Calculated properties

Within r2SCAN, MgZnO2 (space group P3m1) (+3% biaxial strain in the (0001) plane) (remark: doubtful: it includes the strain energy of another functional's geometry) is found to have an energy relative to the unstrained cell of 21.94 meV/atom.

In4NPAs2 (space group Cm) was studied in PBE, where its density equals 5.447 g/cm³, its mean distance to the nearest neighbour equals 2.416 Å, its lattice constant a equals 13.52 Å, its lattice constant b equals 8.203 Å, its lattice constant c equals 9.843 Å and its β of the conventional cell equals 133.1 °.

Within PBE+D3(BJ), Cd2ZnCl6 (space group C2/m, monoclinic) is found to have a formation energy of -1.18 eV/atom.

Within PBEsol, CoCuAl (space group F-43m, cubic) (+1.5% biaxial (111) strain at constant perpendicular cell length) is found to have a density of states within about 0.2 eV of the Fermi level of 1.170 states/eV per atom, a mean Fermi velocity of 2.391 10⁵ m/s, a spin polarisation near the Fermi level of -50.72 % and a largest spin moment on one atom of 0.881 μB.